Simulation summary

Within r2SCAN+rVV10, Rb2GeI2Cl4 [I4/mmm] is found to have a net moment of 0.0 μB per atom.

Within r2SCAN+rVV10, K3AgAu2Bi2 [C2/m] is found to have an energy above competing phases of 3 meV/atom.